DFT results

r2SCAN+rVV10 gives amorphous Si61N39 at 2.836 g/cm³ (remark: a learned potential made the glass) a Young's modulus of 188 GPa, a mean coordination of 3.61, a mean bond length of 1.954 Å, a formation energy of -0.570 eV/atom and a pressure of 2.3 GPa. r2SCAN+rVV10 gives a-(SiO2)0.575(B2O3)0.149(SrO)0.161(ZrO2)0.115 (remark: a learned potential made the glass) a Young's modulus of 54.9 GPa, a mean bond length of 1.862 Å and a formation energy of -2.98 eV/atom. r2SCAN+rVV10 gives a-Si95C5 (at.%, ρ = 2.326 g/cm³) (remark: a learned potential made the glass) a Young's modulus of 122 GPa, a mean coordination of 3.96, a mean bond length of 2.320 Å, a formation energy of 0.282 eV/atom and a pressure of -0.53 GPa. r2SCAN+rVV10 gives a-B67H33 (ρ = 1.620 g/cm³) (remark: a learned potential made the glass) a Young's modulus of 102 GPa, a mean coordination of 6.03, a mean bond length of 1.785 Å, a formation energy of 0.0672 eV/atom and a pressure of 1.4 GPa. r2SCAN+rVV10 gives a-Si77C5N18 (at.%, ρ = 2.630 g/cm³) (remark: a learned potential made the glass) a Young's modulus of 149 GPa, a mean coordination of 3.83, a mean bond length of 2.137 Å, a formation energy of -0.0842 eV/atom and a pressure of 1.4 GPa. r2SCAN+rVV10 predicts that a-Si80H20 (ρ = 2.286 g/cm³) (remark: a learned potential made the glass) has a Young's modulus of 103 GPa, a mean coordination of 4.00, a mean bond length of 2.330 Å, a formation energy of 0.237 eV/atom and a pressure of 3.8 GPa. r2SCAN+rVV10 gives a-Si74H26 (ρ = 2.272 g/cm³) (remark: a learned potential made the glass) a Young's modulus of 96.9 GPa, a mean coordination of 4.02, a mean bond length of 2.321 Å, a formation energy of 0.233 eV/atom and a pressure of 5.2 GPa. r2SCAN+rVV10 gives amorphous B58C34H8 at 2.696 g/cm³ (remark: a learned potential made the glass) a Young's modulus of 428 GPa, a mean coordination of 4.92, a mean bond length of 1.674 Å, a formation energy of 0.372 eV/atom and a pressure of 16 GPa. r2SCAN+rVV10 gives a-H44C29Si27 (ρ = 2.104 g/cm³) (remark: a learned potential made the glass) a Young's modulus of 125 GPa, a mean bond length of 1.878 Å, a formation energy of -0.0494 eV/atom and a pressure of 2.3 GPa. r2SCAN+rVV10 predicts that a-Si59B23C18 (at.%, ρ = 2.551 g/cm³) (remark: a learned potential made the glass) has a Young's modulus of 169 GPa, a mean bond length of 2.065 Å, a formation energy of 0.291 eV/atom and a pressure of -0.95 GPa. r2SCAN+rVV10 gives a-C56H26Si10B8 (ρ = 2.623 g/cm³) (remark: a learned potential made the glass) a Young's modulus of 295 GPa, a mean bond length of 1.650 Å, a formation energy of 0.343 eV/atom and a pressure of 16 GPa. r2SCAN+rVV10 gives a-Si42B58 (at.%, ρ = 2.279 g/cm³) (remark: a learned potential made the glass) a Young's modulus of 164 GPa, a mean coordination of 4.99, a mean bond length of 2.005 Å, a formation energy of 0.294 eV/atom and a pressure of -4.6 GPa. r2SCAN+rVV10 predicts that amorphous C48Si38H14 at 2.249 g/cm³ (remark: a learned potential made the glass) has a Young's modulus of 173 GPa, a mean bond length of 1.890 Å, a formation energy of 0.218 eV/atom and a pressure of -6.0 GPa. r2SCAN+rVV10 predicts that a-Si93N7 (at.%, ρ = 2.503 g/cm³) (remark: a learned potential made the glass) has a Young's modulus of 124 GPa, a mean coordination of 3.95, a mean bond length of 2.280 Å, a formation energy of 0.167 eV/atom and a pressure of 3.2 GPa. r2SCAN+rVV10 gives amorphous C92H8 at 2.724 g/cm³ (remark: a learned potential made the glass) a Young's modulus of 493 GPa, a mean coordination of 3.46, a mean bond length of 1.503 Å, a formation energy of 0.546 eV/atom and a pressure of 5.7 GPa. r2SCAN+rVV10 gives amorphous B70Li30 oxide (remark: a learned potential made the glass) a Young's modulus of 54.0 GPa, a mean bond length of 1.615 Å and a formation energy of -2.52 eV/atom.